r²SCAN gives Ba₂MgCu₃Sn₄ in P4̄m2 a number of electrons in occupied 5p states per Ba atom of 6.0, a centre of gravity of the occupied Ba 5p states with respect to the Fermi energy of -13.40 eV, a number of electrons in occupied 3d states per Cu atom of 9.8, a centre of gravity of the occupied Cu 3d states with respect to the Fermi energy of -2.86 eV, a number of electrons in occupied 5s states per Sn atom of 1.6 and a centre of gravity of the occupied Sn 5s states with respect to the Fermi energy of -7.10 eV. r2SCAN+rVV10 gives (NH₄)₄HgBr₆ in P4/mnc a number of electrons in occupied 2p states per N atom of 4.2, a N 2p-band center vs. VBM (occupied states) of -7.92 eV, a number of electrons in occupied 1s states per H atom of 0.5, a H 1s-band center vs. VBM (occupied states) of -7.92 eV, a number of electrons in occupied 5d states per Hg atom of 9.9 and a Hg 5d-band center vs. VBM (occupied states) of -5.53 eV. r²SCAN gives Li₂CaGeSe₄ in I4̄2m a number of electrons in occupied 4s states per Ge atom of 1.3, a Ge 4s-band center vs. VBM (occupied states) of -9.51 eV, a number of electrons in occupied 4p states per Ge atom of 2.3, a number of electrons in occupied 4p states per Se atom of 4.9 and a Se 4p-band center vs. VBM (occupied states) of -2.12 eV. r²SCAN predicts that La₃EuO₄Cl₄ in Pmm2 has a number of electrons in occupied 4f states per Eu atom of 6.2, a Eu 4f-band center vs. VBM (occupied states) of -1.03 eV, a number of electrons in occupied 2p states per O atom of 4.7, an O 2p-band center vs. VBM (occupied states) of -1.44 eV, a number of electrons in occupied 3p states per Cl atom of 5.4 and a Cl 3p-band center vs. VBM (occupied states) of -2.13 eV. r2SCAN+rVV10 predicts that RbBiHgCl₆ in P3̄1c has a number of electrons in occupied 4p states per Rb atom of 6.0, a Rb 4p-band center vs. VBM (occupied states) of -8.57 eV, a number of electrons in occupied 6s states per Bi atom of 2.0, a Bi 6s-band center vs. VBM (occupied states) of -8.61 eV, a number of electrons in occupied 6p states per Bi atom of 1.8 and a number of electrons in occupied 5d states per Hg atom of 10. r²SCAN gives Y2MgPd4Ge3 in P-4m2 a number of electrons in occupied 4p states per Ge atom of 3.1 and a centre of gravity of the occupied Ge 4p states with respect to the Fermi energy of -3.22 eV. r2SCAN+rVV10 gives Sn₃Bi in P4/mmm a number of electrons in occupied 6p states per Bi atom of 3.1 and a centre of gravity of the occupied Bi 6p states with respect to the Fermi energy of -2.93 eV. r2SCAN+rVV10 gives TlUH₂Cl₈ in P1̄ a number of electrons in occupied 6s states per Tl atom of 2.0, a Tl 6s-band center vs. VBM (occupied states) of -3.25 eV, a number of electrons in occupied 6p states per Tl atom of 0.6, a number of electrons in occupied 6d states per U atom of 2.5, a number of electrons in occupied 5f states per U atom of 2.7 and a U 5f-band center vs. VBM (occupied states) of -1.24 eV. r²SCAN gives BaPuO₂N in P4/mmm a number of electrons in occupied 2p states per O atom of 4.8, an O 2p-band center vs. VBM (occupied states) of -3.48 eV, a number of electrons in occupied 2p states per N atom of 3.8 and a N 2p-band center vs. VBM (occupied states) of -2.58 eV. r²SCAN gives Zr₄W₂Al₃C₃ in C2/c a number of electrons in occupied 2p states per C atom of 3.2 and a centre of gravity of the occupied C 2p states with respect to the Fermi energy of -4.38 eV. r²SCAN predicts that TiVGa₂ in P4/mmm has a number of electrons in occupied 3d states per Ti atom of 3.0, a centre of gravity of the occupied Ti 3d states with respect to the Fermi energy of -1.73 eV, a number of electrons in occupied 3d states per V atom of 3.9, a centre of gravity of the occupied V 3d states with respect to the Fermi energy of -1.67 eV, a number of electrons in occupied 4s states per Ga atom of 1.1 and a centre of gravity of the occupied Ga 4s states with respect to the Fermi energy of -7.25 eV. r2SCAN+rVV10 predicts that orthorhombic copper germanate in Pmma has a number of electrons in occupied 2p states per O atom of 5.1 and an O 2p-band center vs. VBM (occupied states) of -3.87 eV. r²SCAN predicts that ScCoNiSi₂ in I4̄m2 has a number of electrons in occupied 3d states per Sc atom of 1.9, a centre of gravity of the occupied Sc 3d states with respect to the Fermi energy of -2.27 eV, a number of electrons in occupied 3d states per Co atom of 8.0, a centre of gravity of the occupied Co 3d states with respect to the Fermi energy of -2.17 eV, a number of electrons in occupied 3d states per Ni atom of 8.9 and a centre of gravity of the occupied Ni 3d states with respect to the Fermi energy of -2.66 eV. r2SCAN+rVV10 gives Y₂ZnTe in R3̄m a number of electrons in occupied 4d states per Y atom of 2.3, a centre of gravity of the occupied Y 4d states with respect to the Fermi energy of -1.93 eV, a number of electrons in occupied 3d states per Zn atom of 9.9, a centre of gravity of the occupied Zn 3d states with respect to the Fermi energy of -7.10 eV, a number of electrons in occupied 5s states per Te atom of 1.6 and a centre of gravity of the occupied Te 5s states with respect to the Fermi energy of -12.18 eV. r2SCAN+rVV10 gives NbS2 in R-3m a number of electrons in occupied 4d states per Nb atom of 4.0, a number of electrons in occupied 3p states per S atom of 4.4 and a centre of gravity of the occupied S 3p states with respect to the Fermi energy of -3.73 eV. r2SCAN+rVV10 predicts that K₃In₄Br₈ in C2/m has a number of electrons in occupied 3p states per K atom of 6.0, a K 3p-band center vs. VBM (occupied states) of -13.98 eV, a number of electrons in occupied 5s states per In atom of 1.8, an In 5s-band center vs. VBM (occupied states) of -3.46 eV, a number of electrons in occupied 5p states per In atom of 0.9 and a number of electrons in occupied 4p states per Br atom of 5.5.